compound & symmetry & functional & result & measured \\
\hline
NaCoCrF6 & P-31c & r2SCAN+U & electron mass m* in the basal (ab) plane 45 m0 & - \\
platinum(IV) oxide & R-3m, rhombohedral & r2SCAN+rVV10 & electron mass m* in the basal (ab) plane 0.88 m0; electron effective mass along c 1.3 m0 & - \\
BrNRa2 & R-3m, rhombohedral & r2SCAN+rVV10 & electron mass m* in the basal (ab) plane 0.24 m0; electron effective mass along c 0.26 m0 & - \\
FeV2Se4 & Cm & DFT (r2SCAN) & me* (10° from c*) 1.2 m0; electron effective mass along [010] 1.8 m0; electron effective mass me* at 10° from a 5.1 m0 & - \\
YAlO3 & R-3c & DFT (r2SCAN) & electron mass m* in the basal (ab) plane 1.3 m0; electron effective mass along c 1.2 m0 & - \\
KO8S2Sm & P-1, triclinic & DFT (r2SCAN) & conduction-band effective mass at 12° from [1−1−1] 4.6 m0; effective mass of electrons at an angle of 18° to the crystallographic b axis 6.0 m0; conduction-band effective mass at 23° from [101] 12 m0 & - \\
wurtzite cadmium(II) oxide & - & DFT (r2SCAN) & electron mass m* in the basal (ab) plane 0.067 m0; electron effective mass along c 0.11 m0 & CdO (Fm-3m): electron mass = 0.14 m_e, electron mass = 0.2 m_e (300 K) \\
Cs2Ga6Ge3Te14 & P-3m1, trigonal & r2SCAN+rVV10 & electron mass m* in the basal (ab) plane 0.18 m0; electron effective mass along c 1.2 m0 & - \\
CrBr3 & R-3 & r2SCAN+U+rVV10 & electron mass m* in the basal (ab) plane 5.6 m0; electron effective mass along c 3.2 m0 & - \\
AcO2PPu & Cmcm, orthorhombic & DFT (r2SCAN) & effective electron mass in the a direction 0.21 m0; electron effective mass along c 1.2 m0 & - \\
DyPrS3 & Pnma, orthorhombic & DFT (r2SCAN) & electron effective mass along [010] 0.38 m0; electron effective mass along c 0.39 m0; effective electron mass in the a direction 0.43 m0 & - \\
C12H11Cl2HgNOS & P-1, triclinic & r2SCAN+rVV10 & conduction-band effective mass at 21° from [110] 1.4 m0; conduction-band effective mass at 26° from [1−10] 2.0 m0; conduction-band effective mass at 15° from [011] 4.6 m0 & - \\
Al2Se4Sn & I4/m, tetragonal & r2SCAN+rVV10 & electron mass m* in the basal (ab) plane 0.71 m0; electron effective mass along c 0.31 m0 & - \\
ordered K0.5Na0.5GeCl3 & C2/c, monoclinic & r2SCAN+rVV10 & electron effective mass at 8° from the normal to the bc plane 1.1 m0; electron effective mass along [010] 1.5 m0; electron effective mass at 8° from the c axis 3.5 m0 & - \\
HRhS2 & R3m, rhombohedral & r2SCAN+rVV10 & electron mass m* in the basal (ab) plane 0.52 m0; electron effective mass along c 0.51 m0 & - \\
BiAlS3 & P21/c & r2SCAN+rVV10 & electron effective mass along [010] 0.94 m0; electron effective mass m* parallel to the reciprocal axis a* 1.1 m0; electron effective mass along c 2.0 m0 & - \\
Nb3O6Ti & R-3, rhombohedral & r2SCAN+U & electron mass m* in the basal (ab) plane 3.4 m0; electron effective mass along c 4.2 m0 & - \\
Ba4Cr2WMoO12 & R-3m & r2SCAN+U & electron mass m* in the basal (ab) plane 1.2 m0 & - \\
C22H13F & P2_1, monoclinic & r2SCAN+rVV10 & electron effective mass along [010] 1.6 m0; electron effective mass me* at 5° from a 15 m0 & - \\
Ba2NpCl8 & C2/m & r2SCAN+rVV10 & electron effective mass along c 9.9 m0; electron effective mass along [010] 11 m0 & - \\
BaCl8CrSn2 & P-1, triclinic & r2SCAN+U+rVV10 & conduction-band effective mass along the [1−10] axis 1.3 m0 & - \\
Sr4LaMn5O13 & Pm & r2SCAN+U & electron effective mass along [010] 0.50 m0; conduction-band effective mass at 19° from [10−1] 9.2 m0 & - \\
KNbS4 & C2/c, monoclinic & r2SCAN+rVV10 & effective electron mass along c* 0.36 m0; effective electron mass in the a direction 1.1 m0; electron effective mass along [010] 1.7 m0 & - \\
MgNa2Se6Sn2 & C2/m, monoclinic & r2SCAN+rVV10 & effective electron mass in the a direction 0.42 m0; electron effective mass along [010] 0.74 m0; effective electron mass along c* 0.91 m0 & - \\
Ca3BiP & P21/m & r2SCAN+rVV10 & electron effective mass at 9° from the c axis 0.18 m0; electron effective mass at 9° from the normal to the bc plane 0.26 m0; electron effective mass along [010] 0.27 m0 & - \\
BaFeO6Te & P312, trigonal & r2SCAN+U & electron mass m* in the basal (ab) plane 1.6 m0; electron effective mass along c 5.0 m0 & - \\
HgIn2Te2Se2 & P1 & r2SCAN+rVV10 & conduction-band effective mass at 14° from [1−11] 0.094 m0; electron effective mass me* at 6° from a 0.11 m0; conduction-band effective mass at 22° from [111] 0.16 m0 & - \\
Ba4InTaO8 & Cmmm & DFT (r2SCAN) & effective electron mass in the a direction 0.51 m0; electron effective mass along c 0.52 m0; electron effective mass along [010] 0.78 m0 & - \\
La2NdSe6Tl3 & C2/m, monoclinic & r2SCAN+rVV10 & effective electron mass in the a direction 0.74 m0; electron effective mass along [010] 0.82 m0; effective electron mass along c* 2.6 m0 & - \\
CdCu2S3SeSi & Cm, monoclinic & DFT (r2SCAN) & electron effective mass me* at 16° from a 0.20 m0; electron effective mass along [010] 0.20 m0; me* (16° from c*) 0.22 m0 & - \\
Br5Cl7Sr6 & Amm2, orthorhombic & r2SCAN+rVV10 & effective electron mass in the a direction 0.40 m0; electron effective mass along c 0.44 m0; electron effective mass along [010] 0.47 m0 & - \\
BGeNdO5 & P2_1/c, monoclinic & DFT (r2SCAN) & electron effective mass at 7° from the c axis 0.43 m0; electron effective mass along [010] 0.55 m0; electron effective mass at 7° from the normal to the bc plane 0.66 m0 & - \\